compound, system, theory, remark, result
amorphous indium zinc oxide with an atomic In:Zn ratio of 1:3, "O atom (bonded to 4 Zn at 1.92 to 1.97 Å), sample 3, generated by quenching, no defect introduced", HSE06 on r2SCAN geometries, such values missed their lab check; a learned potential made the glass, NQCC C_Q for ¹⁷O 1.27 MHz
a-In–Ga–Zn–O with cation ratio In:Ga:Zn = 2:2:1, "O atom (bonded to 1 In, 2 Ga and 1 Zn; to 1 In and 3 Ga without the defect; 2.85 Å from the defect) at interstitial H (charge +1; as a hydroxyl; nearest metals Zn at 2.5 Å, Zn at 2.6 Å, Ga at 2.7 Å, In at 2.7 Å and In at 2.9 Å)", HSE06 on r2SCAN geometries, such values missed their lab check; a learned potential made the glass, NQCC C_Q for ¹⁷O 2.81 MHz
"InGaZnO4 (amorphous, low density, 4.75 g/cm³)", "O atom (bonded to 1 In, 1 Ga and 1 Zn; 2.97 Å from the defect) at an O vacancy (charge +2; the missing O was bonded to 1 In and 1 Ga; nearest metals In at 2.4 Å, Ga at 2.5 Å, In at 3.0 Å, Ga at 3.3 Å and Zn at 3.3 Å)", HSE06 on r2SCAN geometries, "such values missed their lab check; a learned potential made the glass; includes a lasting rearrangement of the glass; the sign means little, as η is near 1", NQCC C_Q for ¹⁷O 4.37 MHz
a-In–Ga–Zn–O with cation ratio In:Ga:Zn = 3:1:1, "O atom (bonded to 4 In; 2.91 Å from the defect) at an O vacancy holding one H (charge +1; as H on metal; the missing O was bonded to 1 In and 3 Zn; nearest metals Zn at 2.0 Å, Zn at 2.1 Å, Zn at 2.4 Å, In at 2.5 Å and In at 3.0 Å)", r2SCAN, such values missed their lab check; a learned potential made the glass, NQCC C_Q for ¹⁷O 3.26 MHz; quadrupole asymmetry parameter η 0.86
a-In–Ga–Zn–O with cation ratio In:Ga:Zn = 1:3:6, "O atom (bonded to 1 In, 1 Ga and 1 Zn; 3.36 Å from the defect) at an O vacancy holding one H (charge -1; as H on metal; the missing O was bonded to 1 In, 2 Ga and 1 Zn; nearest metals Ga at 1.7 Å, Ga at 1.7 Å, Zn at 1.9 Å, In at 2.6 Å and Ga at 3.2 Å)", r2SCAN, "such values missed their lab check; a learned potential made the glass; metals trap two of the electrons, and in HSE06 such forms are almost never as stable as charge +1", NQCC C_Q for ¹⁷O 5.29 MHz; quadrupole asymmetry parameter η 0.50
a-In–Ga–Zn–O with cation ratio In:Ga:Zn = 3:1:2, "O atom (bonded to 1 In, 1 Ga and 1 Zn; 2.72 Å from the defect) at interstitial H (charge -1; as H on metal; nearest metals Zn at 1.6 Å, Zn at 1.7 Å, Ga at 3.1 Å, In at 3.3 Å and In at 3.3 Å)", LAK on r2SCAN geometries, such values missed their lab check; a learned potential made the glass; usually not the lowest form at this charge, NQCC C_Q for ¹⁷O -4.37 MHz
amorphous In-Ga-Zn oxide (In:Ga:Zn = 2:1:1), "O atom (bonded to 3 In and 1 Ga; 2.43 Å from the defect) at an O vacancy (charge +2; the missing O was bonded to 2 In, 1 Ga and 1 Zn; nearest metals Zn at 2.2 Å, Ga at 2.4 Å, In at 2.4 Å, In at 2.6 Å and Zn at 3.5 Å)", r2SCAN, such values missed their lab check; a learned potential made the glass, NQCC C_Q for ¹⁷O 4.34 MHz; quadrupole asymmetry parameter η 0.45
amorphous gallium zinc oxide with an atomic Ga:Zn ratio of 1:2, "O atom (bonded to 1 Ga and 2 Zn at 1.81 to 1.97 Å), sample 1, generated by quenching, no defect introduced", r2SCAN, "such values missed their lab check; a learned potential made the glass; the sign means little, as η is near 1", NQCC C_Q for ¹⁷O 4.29 MHz; quadrupole asymmetry parameter η 0.99
amorphous In2O3 (a-In2O3), "O atom (bonded to 3 In at 2.06 to 2.13 Å), sample 4, generated by quenching, no defect introduced", r2SCAN with semicore states, such values missed their lab check; a learned potential made the glass, NQCC C_Q for ¹⁷O 5.29 MHz
amorphous indium gallium oxide with an atomic In:Ga ratio of 1:1, "O atom (bonded to 1 In and 2 Ga; 3.54 Å from the defect) at an O vacancy (charge 0; the missing O was bonded to 1 In and 2 Ga; nearest metals Ga at 1.6 Å, In at 2.2 Å, Ga at 3.1 Å, Ga at 3.7 Å and In at 3.8 Å)", r2SCAN, such values missed their lab check; a learned potential made the glass, NQCC C_Q for ¹⁷O 5.41 MHz; quadrupole asymmetry parameter η 0.17
amorphous In-Ga-Zn oxide (In:Ga:Zn = 1:2:1), "O atom (bonded to 1 Ga and 2 Zn at 1.84 to 1.95 Å), defect-free, quenched sample 1", r2SCAN, such values missed their lab check; a learned potential made the glass, NQCC C_Q for ¹⁷O 5.72 MHz; quadrupole asymmetry parameter η 0.35
amorphous gallium zinc oxide with an atomic Ga:Zn ratio of 1:1, "O atom (bonded to 2 Ga and 2 Zn; 2.77 Å from the defect) at an O vacancy holding one H (charge -1; as H on metal; the missing O was bonded to 2 Ga and 2 Zn; nearest metals Ga at 1.3 Å, Zn at 1.8 Å, Zn at 2.1 Å, Zn at 3.2 Å and Zn at 3.4 Å)", HSE06 on r2SCAN geometries, "such values missed their lab check; a learned potential made the glass; metals trap two of the electrons, and in HSE06 such forms are almost never as stable as charge +1", NQCC C_Q for ¹⁷O -3.25 MHz
a-In–Ga–Zn–O with cation ratio In:Ga:Zn = 1:1:4, "O atom (bonded to 1 In and 3 Zn; 3.70 Å from the defect) at interstitial H (charge +1; as a hydroxyl; nearest metals Zn at 2.4 Å, Zn at 2.4 Å, Zn at 2.5 Å, Zn at 2.7 Å and Zn at 2.8 Å)", LAK on r2SCAN geometries, such values missed their lab check; a learned potential made the glass, NQCC C_Q for ¹⁷O 1.64 MHz
a-In–Ga–Zn–O with cation ratio In:Ga:Zn = 1:1:2, "O atom (bonded to 2 In and 1 Ga; 3.55 Å from the defect) at an O vacancy (charge +2; the missing O was bonded to 1 In, 1 Ga and 2 Zn; nearest metals Zn at 2.4 Å, In at 2.4 Å, Zn at 2.6 Å, Ga at 2.8 Å and Ga at 3.6 Å)", r2SCAN, such values missed their lab check; a learned potential made the glass; includes a lasting rearrangement of the glass, NQCC C_Q for ¹⁷O 5.11 MHz; quadrupole asymmetry parameter η 0.46
amorphous indium gallium oxide with an atomic In:Ga ratio of 3:1, "O atom (bonded to 2 In and 2 Ga at 2.04 to 2.22 Å), sample 1, generated by quenching, no defect introduced", HSE06 on r2SCAN geometries, such values missed their lab check; a learned potential made the glass, NQCC C_Q for ¹⁷O 1.61 MHz
amorphous gallium zinc oxide with an atomic Ga:Zn ratio of 1:5, "O atom (bonded to 1 Ga and 2 Zn; 3.12 Å from the defect) at an O vacancy (charge 0; the missing O was bonded to 1 Ga and 3 Zn; nearest metals Zn at 1.3 Å, Zn at 1.6 Å, Zn at 1.8 Å, Ga at 2.3 Å and Zn at 3.3 Å)", LAK on r2SCAN geometries, such values missed their lab check; a learned potential made the glass, NQCC C_Q for ¹⁷O 3.36 MHz